When HfTi3O8 [Cmmm] (+3% biaxial strain in the (010) plane) is calculated with GFN1-xTB (tight binding), the mh* (harmonic average over directions) is 0.815 m0, the E_strained − E_unstrained is 17.91 meV per atom and the ⟨σ∥⟩ (tension positive) is 9.189 GPa.

We ran DFT (PBE) on ordered Ge0.6Si0.4 [No. 160] and found that its mh* (harmonic average over directions) is 0.088 m0.

We ran DFT (PBEsol) on AlNbC2 [P63mc] (remark: doubtful: the gap is so narrow that the bands may be inverted) and found that its mh* (harmonic average over directions) is 0.552 m0.

We ran RPBE on ordered Ba0.5Ca0.5SnO3 [No. 44] (remark: doubtful) and found that its mh* (harmonic average over directions) is 2.268 m0.

We ran PBE+D3(BJ) on Ag2FCl [No. 123] (remark: doubtful: the gap is so narrow that the bands may be inverted) and found that its mh* (harmonic average over directions) is 0.622 m0.

We ran r2SCAN meta-GGA on corundum-type Mg4Ta2O9 [P-3c1] (+1.2% biaxial strain in the (11-20) plane) (remark: doubtful) and found that its mh* (harmonic average over directions) is 1.275 m0.

When ThTi2O6 [C2/c] (-1% uniaxial strain along [010]) is calculated with r2SCAN meta-GGA (remark: doubtful), the mh* (harmonic average over directions) is 2.455 m0.

We ran DFT (PBE) on Pb7S6Se [No. 12] (+2% uniaxial strain along [001], other dimensions held) and found that its mh* (harmonic average over directions) is 0.157 m0, its E_strained − E_unstrained is 2.513 meV per atom and its stress along the uniaxial loading direction (positive for tension) is 1.521 GPa.